First-principles data

crystal & space group & case & functional & remark & result \\
\hline
BeGa₂SiN₄ & Pc, monoclinic & - & an optimally tuned hybrid (PBE-based) & - & optimally tuned short-range exact-exchange fraction 26.6 %; spread Ω of the Wannier function used in the optimal tuning 1.39 Å² \\
Sc₂Zr₂Ge₃Se & Cmcm, orthorhombic & - & r2SCAN & - & net spin moment 0.00 Bohr magnetons per atom \\
Sr2Zr7O16 & R-3 & interstitial He & r2SCAN & - & difference in total cell magnetic moment (with minus without one interstitial He atom) 0.00 Bohr magnetons \\
Ba₃AgS₂ & Cmcm, orthorhombic & - & r2SCAN+rVV10 & - & net spin moment 0.00 Bohr magnetons per atom \\
Cu2HgSiTe2S2 & C2 & (100) surface & r2SCAN & - & surface formation energy 0.26 J/m2 \\
ordered Ga₀.₅Al₀.₅GeTe₀.₂₅Se₀.₇₅ & R3m, rhombohedral & - & HSE06 & - & calculated band-gap energy 0.91 eV \\
Ba₂Ti₃NbAs₄O₂ & Cmmm, orthorhombic & - & r2SCAN & - & bulk elastic modulus 79 GPa \\
Co₄Ga₃Ge & R-3m, rhombohedral & - & r2SCAN & the magnetic order is undecided & net spin moment 0.00 Bohr magnetons per atom \\